Simulation summary

paraelectric hexagonal MnYO3 by r2SCAN+U -> calculated minimum direct energy gap 1.33 eV; vs expt.: MnYO3 (hexagonal, P63cm): optical gap = 1.28 eV (single crystal, 298 K, absorption edge)
La2Ca2O2S3 [#166] by hybrid DFT (HSE06) -> calculated minimum direct energy gap 4.53 eV
Tb2O3 [#167] by hybrid DFT (HSE06) (remark: 4f levels left out) -> calculated minimum direct energy gap 6.07 eV; vs expt.: Tb2O3 (Ia-3): band gap = 3.7 eV
VCsTeO6 [#46] by r2SCAN+U -> calculated minimum direct energy gap 2.39 eV
PtSnI6 [R3] by hybrid DFT (HSE06) -> calculated minimum direct energy gap 1.30 eV
AsO2Cl3 [#9] by r2SCAN+D4 -> calculated minimum direct energy gap 3.02 eV
VLiCs2S4 [#70] by DFT (PBE) -> calculated minimum direct energy gap 1.62 eV
MoAgNaO4 [#12] by DFT (r2SCAN) -> calculated minimum direct energy gap 2.67 eV
B2O3 [Fdd2] by hybrid DFT (HSE06) -> calculated minimum direct energy gap 7.92 eV, D_calc 1.77 g cm⁻³; vs expt.: B2O3 (amorphous): density = 1.844 g/cm³ (291 to 298 K)
Sr3BaS2F4 [#6] by hybrid DFT (HSE06) -> calculated minimum direct energy gap 4.60 eV, D_calc 4.12 g cm⁻³
PrAsTe [Pnma] by hybrid DFT (HSE06) (remark: 4f levels left out) -> calculated minimum direct energy gap 0.45 eV
YRbS2 [#129] by hybrid DFT (HSE06) -> calculated minimum direct energy gap 1.23 eV
NbNa3O4 [#31] by hybrid DFT (HSE06) -> calculated minimum direct energy gap 5.77 eV
CdB2O4 [#15] by hybrid DFT (HSE06) -> calculated minimum direct energy gap 5.63 eV
VFeO4 [#20] by r2SCAN+U -> calculated minimum direct energy gap 2.85 eV; vs expt.: VFeO4 (phase I, P-1): band gap = 2.1 eV
Mg2AsN3 [Cmc21] by hybrid DFT (HSE06) -> calculated minimum direct energy gap 2.58 eV, D_calc 3.83 g cm⁻³